Simulation summary

CaCo2B2N (I4/mmm), (100) surface, 5.1 Å film by HSE06 (remark: doubtful) -> E_vac − E_F 3.8 eV
Sc₂Zr₂Ag(110) surface (I4/mmm, tetragonal), 4.5-Å-thick slab by r²SCAN+D3(BJ) -> surface energy 1.5 J m-2
α-uranic oxide (P3̄m1, trigonal) by r2SCAN -> E_form -3.2 eV/atom [expt.: UO3 (γ): formation enthalpy = -1223.8 kJ/mol (298.15 K)]
6R-tantalum disulphide, Gd_Ta center (site 1 of 2), 1/8 substitution by rVV10 -> unit cell dimension a 3.463 Å, c lattice constant 35.75 Å, ⟨d_NN⟩ (dopant site, 6-fold coordination) 2.649 Å, per-atom volume change ΔV/V_0 4.045 %
ScHfGe₄(010) surface (Amm2, orthorhombic), 7.6-Å-thick slab by HSE06 -> DOS within ~0.2 eV of E_F 0.517 states/eV per atom
Ta₃MoAs₃P(010) surface (Cm, monoclinic), 8.4-Å-thick slab by mBEEF (remark: doubtful: it includes the strain energy of another functional's geometry) -> surface energy 2.3 J m-2
Zr3SSe5 (Cm) by evGW0@r²SCAN -> calculated energy gap 1.2 eV
BaMoO₃ (P6₃/mmc, hexagonal), Bi_Mo center, 1/8 substitution by PBEsol -> DOS within ~0.4 eV of E_F 0.362 states/eV per atom